First-principles data

## As vacancy close to the interface between Al₂O₃ and the cation-terminated (001) surface of In₀.₅Ga₀.₅As, 7.9 Å from interface 1 toward the In₀.₅Ga₀.₅As bulk, top cation-terminated (001) In₀.₅Ga₀.₅As/Al₂O₃ boundary, bonds to 2 Ga + 2 In
HSE results
remark: one site in one model; one charge is only metastable; the defect moves or rebonds away from this site; not converged with the cell's size; this method missed its lab check; includes rebonding
E_T,vert(-2→-3) − E_V(In₀.₅Ga₀.₅As): 1.32 eV
reorganization energy in the final charge state, q = -2 → -3: 0.34 eV
E_T,vert(-3→-2) − E_V(In₀.₅Ga₀.₅As): 0.76 eV
reorganization energy in the final charge state, q = -3 → -2: 0.22 eV
mass-weighted displacement ΔQ between charge states -2 and -3: 8.0 amu^½ Å